First-principles data

At the r²SCAN level, a Ga atom (bonded to 5 O at 1.86 to 2.01 Å) in amorphous GaZnO_x (Ga/Zn = 2/1) (non-defective cell, melt-quench realization 1) (remark: such values missed their lab check; a learned potential made the glass; the sign means little, as η is near 1) shows a gallium-71 quadrupolar coupling C_Q of -14.0 MHz and an electric-field-gradient (EFG) asymmetry η of 0.91.
At the scalar-relativistic LDA level, a single gas-phase pair of neutral Li and Rh atoms (energy: CM frame, scattering: classical, potential: repulsive part, state: lowest found) (remark: not checked against measurements) shows a diffusion cross section at 100 eV of 1.83 Å², a diffusion cross section at 300 eV of 0.994 Å², a diffusion cross section at 1000 eV of 0.443 Å² and a diffusion cross section at 3000 eV of 0.175 Å².
According to transition-state theory on optB88-vdW//r2SCAN+rVV10, H2O adsorbed on a full inhibitor layer of hexafluoroacetylacetone (enol) (bound by Hhfac → C5HO2F6* + ½ H2; 2.7 per nm²) on bare Cu(111) (1.48 nm² cell, gas at 10 Pa) (remark: r2SCAN+rVV10 missed its lab check on layers' densities and losses; includes a rearrangement of the surface) has a log10 of the equilibrium fractional coverage of the molecular (non-dissociated) precursor state at 250 °C, ignoring its reactions of -8.2.
At the r²SCAN level, an O atom (bonded to 1 In and 2 Ga; 3.22 Å from the defect) at interstitial H (charge +1; as a hydroxyl; nearest metals Ga at 2.4 Å, Ga at 2.5 Å, In at 2.6 Å, In at 2.9 Å and In at 3.1 Å) in amorphous In-Ga oxide (In:Ga = 1:2) (remark: such values missed their lab check; a learned potential made the glass) shows a ¹⁷O quadrupole coupling C_Q (eQV_zz/h) of 4.14 MHz and an electric-field-gradient (EFG) asymmetry η of 0.77.
At the GGA-PBEsol level, Se diffusion in bulk fcc Ag (remark: the same calculation in r2SCAN missed its lab check) shows a diffusion barrier of the Se_AgV_Ag pair of 0.71 eV.
According to r2SCAN-D4/SMD//B3LYP-D4, the aqueous oxidation of the Si-Sb bond of SiH2(OH)-SbH2 (a cluster model of antimony-doped silicon) by peracetic acid (with 3 extra water molecules treated explicitly, 1 mol L⁻¹ etchant, oxidation via a multistep mechanism) (remark: this method missed its lab check) has a free energy of the pre-reaction complex with respect to the isolated reactants at 25 °C of 16.3 kJ/mol, a Gibbs energy of the first transition state relative to the separated reactants (Sb-O forms and O-O breaks, 25 °C) of 44.2 kJ/mol, a Gibbs energy of the first intermediate relative to the separated reactants (with the bond whole after the oxidant has split, 25 °C) of -231.0 kJ/mol, a Gibbs energy of the second intermediate relative to the separated reactants (with the bond whole after the oxidant has split, 25 °C) of -227.0 kJ/mol, a Gibbs energy of the third transition state relative to the separated reactants (Si-O forms and Si-Sb breaks, 25 °C) of -170.0 kJ/mol and a G_rel of the product complex (25 °C, reference: infinitely separated reactants) of -397.2 kJ/mol.
At the r²SCAN level, W (space group Im-3m, no. 229) ([100] tensile deformation with full transverse and shear relaxation) (remark: not checked against measurements) shows an engineering tensile strain at peak stress of 15 %.
According to r2SCAN+rVV10, the band of the O-H stretch of hydrogen-bonded OH bonded to Hf and Si (one mode per cell) at the reacting site after the step O-H* + HfBr4 → O-HfBr3* + HBr on hydroxylated α-cristobalite SiO2(101) (single silanols, 4.9 OH/nm²) (1.6 nm² per periodic cell) (remark: such values missed their lab check in r2SCAN+rVV10; the product may have lower forms; rough for a hydrogen-bonded group) has a Morse estimate of the anharmonic vibrational wave number of 3297 1/cm.
At the CCSD(T)//ωB97X-D3(BJ) level, gaseous ReH3 (name: rhenium trihydride) (remark: not checked against measurements; the ion may have a lower form) shows a vertical detachment energy of the anion of 1.40 eV.
At the transition-state theory on optB88-vdW//r2SCAN+rVV10 level, the reaction N-[C3H7Cl2Si]* + HfCp(NMe2)3 → N-Hf(C5H5)(NMe2)2* + [C3H7Cl2Si]NMe2 (HfCp(NMe2)3 = (cyclopentadienyl)tris(dimethylamido)hafnium) at a full inhibitor layer of trichloro(propyl)silane (bound by Si(nPr)Cl3 + H* → SiC3H7Cl2* + HCl; 2.6 per nm²) on amorphous Si3N4 with 4.3 NH2 and 4.3 NH per nm² (1.16 nm² cell, gas at 10 Pa) (remark: not checked against measurements; from a constrained structure, not a true saddle; its edge-sharing tetrahedra may be unusually reactive; one patch of a glass that a learned potential made; the final products' energy is unknown; the slab has a lower form; with estimated vibrations) shows a log10 of net reaction events per site per second at 150 °C, disregarding competing reactions of -78.8, a log10 of net reaction events per site per second at 250 °C, disregarding competing reactions of -64.6 and a log10 of net reaction events per site per second at 350 °C, disregarding competing reactions of -54.9.
At the harmonic transition-state theory on optB88-vdW//rev-vdW-DF2 level, the reaction Si3H8* → SiH3SiH2* + SiH3* on Si-terminated tetragonal MoSi2(112) precovered with 12.1 O per nm² (slab cell with a surface area of 1.24 nm²) (remark: the same calculation in rev-vdW-DF2 missed its lab check on clean surfaces' barriers; the layer has a lower arrangement that the search missed; the surface itself rearranges; may include a further rebuilding of the surface; a lower path, on which other bonds change too, may exist; only an estimate, as no saddle converged) shows a log10 of the reactive sticking probability at 300 °C, assuming no blocking by the layer of -8.3.
At the r²SCAN level, a vacancy of O next to interstitial H in HfO2 (space group Pca21) (charge +1, at a 3-fold site of O, C1 symmetry) (remark: the H fills the vacancy) shows a length of the shortest H–Hf bond at the defect center of 2.100 angstrom and a total spin magnetic moment of 0 Bohr magnetons.
At the r2SCAN+rVV10 level, the band of the umbrella of CH3 bonded to Si (3 modes per cell) at the reacting site after the step O-H* + SiMe3(NMe2) → O-SiMe3* + HNMe2 on hydroxylated MgO(111), with 13.1 bridging OH per nm² (0.9 nm² per periodic cell) (remark: not checked against measurements; the product may have lower forms) shows an IR intensity per cell with the field normal to the surface of 29 km/mol.
According to RPBE, the Σ3 (55-1)/(117)[1-10] ATGB of CsCl-type IrAl (remark: not checked against measurements; a lower structure may exist) has a grain boundary energy per unit area of 1.080 J/m^2.
According to B2GP-PLYP-D3(BJ)//ωB97X-D3(BJ), dissociative electron ionisation of an isolated IrBr2 molecule giving neutral IrBr, Br⁺ and 2 outgoing electrons (remark: not checked against measurements; includes a large, rough spin-orbit shift) has a thermochemical reaction threshold ΔE(0 K) of 15.06 eV.
At the CCSD(T)//PBE0-D3(BJ) level, the gas-phase reaction GaCl2(Me-amd) → GaCl2 + Me-amd (Me-amd: N,N'-dimethylacetamidinato) (remark: not checked against measurements; the program warned about an electronic state) shows a reaction enthalpy for bond cleavage at 298 K of 430.5 kJ/mol.